{"compound": "AlLiFr₂As₂", "space_group": "Ibam", "method": "r2SCAN+rVV10 shifted to the HSE06 gap", "refractive index in the long-wavelength limit": 2.69, "optical dielectric constant": 7.26, "index of refraction at 589 nm": 3.18, "optical birefringence (λ → ∞)": 0.125, "589 nm birefringence": 0.248, "lowest photon energy with direct absorption coefficient α_dir ≥ 1 μm⁻¹ [eV]": 1.90}
{"compound": "MoNa₂O₄", "space_group": "Fddd", "method": "r2SCAN+SOC", "bandgap (r2SCAN, SOC included) [eV]": 4.57, "observed": "MoNa2O4 (Fd-3m): optical gap 4.57 eV (absorption edge from [F(R)hv]^2 plot, UV-Vis diffuse reflectance)"}